{"formula": "palladium(II) disulfate (PdS2O7)", "sg": "P21/c", "xc": "r2SCAN and HSE06", "strongest infrared line [cm-1]": 1198, "strongest infrared line's intensity [km/mol]": 1667, "total infrared intensity [km/mol]": 7723, "highest polar longitudinal frequency [cm-1]": 1330}
{"formula": "CrF6Na", "sg": "Pnma", "xc": "r2SCAN+U and HSE06", "strongest infrared line [cm-1]": 641, "strongest infrared line's intensity [km/mol]": 643, "total infrared intensity [km/mol]": 2455, "highest polar longitudinal frequency [cm-1]": 798}